Simulation summary

RbPt2B2 (space group I4/mmm) by r²SCAN, for the best-conducting or the mean polarisation -> energy of the first plasmon for the polarisation of highest conductivity or averaged over polarisations 11.93 eV
rhombohedral Pb₂BiNbO₆ (space group R3, rhombohedral) by HSE (remark: without LO-TO splitting) -> highest optical phonon frequency at Γ 784 cm-1
tetragonal BaSnP (space group P4/nmm, tetragonal) by optB86b-vdW -> magnetization M 0.00 μB per atom
orthorhombic Nb₈Pd (space group Fmmm, orthorhombic) by r²SCAN+rVV10 -> crystallographic density Dx 8.98 g cm⁻³, signed distance to the hull of all other phases (positive above) 18 meV/atom, E_coh 6.59 eV per atom, total DOS at the Fermi energy 1.08 per eV per atom
NdOs2B2 (space group Fddd) by GGA-PBEsol -> αK_T (PBEsol, 300 K) 2.65 MPa/K, magnitude of the PBEsol mean coefficient of linear thermal expansion αL at 300 K 4.3 10⁻⁶/K
Pb2ZnO2I2 (space group C2/m) by r²SCAN+rVV10 (remark: without LO-TO splitting) -> highest optical phonon frequency at Γ 543 cm-1
tetragonal LaIrC (space group P4/mmm, tetragonal) by r²SCAN+rVV10 -> formation energy from the elements -0.50 eV per atom
CaZn2Al2 (space group I4/mmm) by r²SCAN -> width of the hyperbolic energy window 0.00 eV, CIELAB chroma 3, L* value 80, a* (redness/greenness) -3, CIELAB b* -2, minimum plasma frequency over polarization directions 6.00 eV
rhombohedral K₂Na₂BaSb₂ (space group R-3m, rhombohedral) by r²SCAN+rVV10 -> calculated smallest direct gap 1.37 eV
hexagonal NbBeGe (space group P6₃/mmc, hexagonal) by r²SCAN -> cell volume per atom 13.6 Å^3/atom
tetragonal MgIn₂SnP₄ (space group P-42m, tetragonal) by r²SCAN+rVV10 with independent particles and r²SCAN+rVV10's gap -> IPA optical dielectric constant 9.45, polarization anisotropy of the absorption onset 0.03 eV
tetragonal CeThPt₂Sn₂ (space group P-4m2, tetragonal) by r²SCAN -> crystallographic density Dx 10.81 g cm⁻³, signed distance to the hull of all other phases (positive above) 39 meV/atom, E_coh 5.74 eV per atom